Simulation summary

| crystal | space group | case | functional | remark | highest phonon wavenumber at q = 0 (without LO–TO splitting) [cm⁻¹] |
|---|---|---|---|---|---|
| WZnAl2 | I-4m2 | at 5 GPa | PET-MAD-S 1.6 (machine-learned potential) | without LO-TO splitting | 375 |
| In3AlSb3As | Cm | - | DFT (PBEsol) | without LO-TO splitting | 318 |
| Li2AlInSe4 | I-4 | - | HSE06 hybrid DFT | without LO-TO splitting | 362 |
| magnesium thioaluminate (MgAl2S4) | P-42m | - | HSE06 hybrid DFT | without LO-TO splitting | 495 |
| Ge3C | R3m | - | DFT (PBEsol) | without LO-TO splitting | 619 |
| TiNbMoAl | P4mm | - | DFT (PBEsol) | without LO-TO splitting | 312 |
| ZnPbHg2SeTe3 | Pmm2 | - | MACE-MPA-0 (machine-learned potential) | without LO-TO splitting | 167 |
| Pb4CdSe5 | R-3m | - | r2SCAN meta-GGA | without LO-TO splitting | 155 |
| AgCuSb | F-43m | -1.5% biaxial strain parallel to (001) | HSE06 hybrid DFT | without LO-TO splitting | 178 |
| CuAuAgIn | I-4m2 | - | r2SCAN meta-GGA | without LO-TO splitting | 156 |
| Li2TlAsI6 | R-3 | ε = +2% along [0001], all other strain components zero | DFT (PBEsol) | without LO-TO splitting | 250 |
| HgBiOS | C2 | - | DFT (PBEsol) | without LO-TO splitting | 471 |
| InGa5P3Sb3 | P3m1 | in the unit cell of InAl5P3Sb3 | DFT (PBEsol) | without LO-TO splitting | 344 |
| W2AlC | P63/mmc | -1.5% biaxial strain parallel to (10-10) | PET-MAD-S 1.6 (machine-learned potential) | without LO-TO splitting | 629 |
| Hg4ZnSe2Te3 | R3m | - | PET-OMat-S+D3(BJ) (machine-learned potential) | without LO-TO splitting | 177 |
| RhCo2Sn | P4/mmm | - | DFT (PBEsol) | without LO-TO splitting | 248 |
| Sc3Ru2Ni | P4/mmm | - | SevenNet-0 (machine-learned potential) | without LO-TO splitting | 247 |
| Na2AgBi | Cmcm | - | PET-OMAD-S+D3(BJ) (machine-learned potential) | without LO-TO splitting | 209 |
| TaZnGaAl | I-4m2 | - | HISS | without LO-TO splitting | 381 |
| Sc3AsS2 | Immm | - | SevenNet-0 (machine-learned potential) | without LO-TO splitting | 242 |
| TiAgNiAl | F-43m | - | BEEF-vdW | without LO-TO splitting | 260 |
| Au4Ag3 | I4/mmm | - | PET-OMat-S (machine-learned potential) | without LO-TO splitting | 150 |
| Ni2RhAl | P4/mmm | - | HSE06 hybrid DFT | doubtful: it relaxed to a cell whose proportions differ from the given one's by over 8%; without LO-TO splitting | 328 |
| FeC2N2SeS | Cm | - | r²SCAN+rVV10 | not the ground state; without LO-TO splitting | 2155 |